the hcp Ru(0001) / 1 atomic plane of rock-salt TiN(001) / hcp Ru(0001) junction (layers given from bottom to top, coincidence supercell of 16:11:16 surface cells, strain ≤ 2.1%, close-packed directions rotated by 4° then 4° from one crystal to the next) was studied in RPBE (remark: the same calculation in r2SCAN missed its lab check; an idealized interface; a layer is distorted or partly rebuilt; a lower structure may exist), where its work of adhesion of the interface between the lower Ru and the TiN layer equals 1.83 J/m².
Within DFT-PBEsol, the hcp Ru(0001) / CsCl-type OsAl(110) junction (listed from the bottom up, matched at 10:5 surface cells, strained by up to 2.4%, close-packed rows parallel) (remark: the same calculation in r2SCAN missed its lab check; an idealized interface) is found to have a W_a for OsAl over Ru of 5.16 J/m².
the N-terminated rock-salt TaN(111) / Al-terminated θ-CuAl2(110) junction (listed from the bottom up, matched at 7:3 surface cells, strained by up to 1.6%, each crystal's close-packed rows turned from the last one's by 17°) was studied in DFT-r2SCAN (remark: this method missed its lab check; an idealized interface; a layer is distorted or partly rebuilt; counted to the lower form of the bare face), where its CuAl2-on-TaN work of adhesion equals 1.06 J/m².